## tetragonal Sc2Cu2In in #127, neutral copper vacancy defect, copper chemical potential at its upper limit
r2SCAN meta-GGA results
unrelaxed E_form: 0.98 eV
net moment change: 0.0 μ_B

## monoclinic zirconium oxide in #14, defect pair of a niobium-on-zirconium substitution and a magnesium-on-zirconium substitution
PBE0 results
ε(-1/-2) − Ev: 4.63 eV
ε(-2/-3) − Ev: 5.22 eV

## (0001) C14 MgCo2 surface, terminated by half a layer of Co, with Mg beneath
r2SCAN meta-GGA results
local magnetic moment of the topmost Co atoms: 2.03 μ_B

## monazite-type strontium chromate(VI), (011)-oriented surface, O-terminated, with O and Sr beneath
r2SCAN meta-GGA results
Δz of surface O (positive away from the slab center): -0.01 Å

## monoclinic V2O5 (vanadia) in #12, chlorine-on-oxygen substitution, Wyckoff site 4i, x = 0.15, y = 0, z = 0.48
r2SCAN+rVV10 with HSE06 band edges results
remark: further charges may be stable
number of unpaired electrons per defect of charge +1: 0.00
number of unpaired electrons per defect of charge 0: 1

## tetragonal Cd4BeSe5 in #82, selenium on the cadmium site, at the chemical potential limit most favorable to the defect
r2SCAN+rVV10 with HSE06 band edges results
remark: further charges may be stable
formation energy with the Fermi level at midgap: 1.39 eV

## monoclinic Ge2SeS in #11, nitrogen-on-sulfur substitution, at the chemical potential limit most favorable to the defect
r2SCAN+rVV10 with HSE06 band edges results
remark: further charges may be stable
formation energy with the Fermi level at midgap: 1.80 eV

## monoclinic Hg2ZnTe3 in #9, hydrogen interstitial
HSE06 hybrid DFT results
ε(+1/0) − Ev: 0.66 eV
Ec − ε(+1/0): 0.00 eV

## (100) åkermanite-type Ba2CoGe2O7 surface, terminated by half a layer of CoO, with O beneath
r2SCAN+U results
local magnetic moment of the topmost Co atoms: 2.40 μ_B

## orthorhombic MgSn2O5 in #63, native magnesium interstitial
r2SCAN with HSE06 band edges results
remark: further charges may be stable
ε(+2/+1) − Ev: 3.41 eV
Ec − ε(+2/+1): 0.19 eV
ε(+1/0) − Ev: 3.55 eV
Ec − ε(+1/0): 0.05 eV

## tetragonal Cu6NbVTe8 in #111, small hole polaron
r2SCAN+rVV10 results
remark: no self-trapped carrier was found
polaron binding energy: 0.00 eV

## orthorhombic Ag2SnTe3 in #44
r2SCAN+rVV10 results
formation energy: -0.12 eV per atom